{"formula": "ordered Ge0.5Sn0.5O2", "sg": "Pmn21", "case": "neutral antisite Sn on the Ge sublattice (SnGe), 24-atom cell, from the pure elements", "xc": "r2SCAN+D3(BJ)", "remark": "doubtful: it includes the strain energy of another functional's geometry", "formation energy [eV]": -0.41}